Crystal  Symmetry  Theory  States at the Fermi level [per eV per atom]
Ca2LaBi5  I4/mmm  r2SCAN+rVV10  0.50
ZrRhPtAu  Pmmm  r²SCAN  0.098
MnPd3Cu3  P63/m  r²SCAN  0.28
PuBrF  P4/nmm  r2SCAN+U  0.15
YBi2O4Se  P4/mmm  r²SCAN  0.20
ScFe4Ge2  P42/mnm  r²SCAN  0.62
intermetallic Pt2Cu5Ga  Pbam  r²SCAN  0.21
Y2CoIrSi4  Amm2  r²SCAN  0.41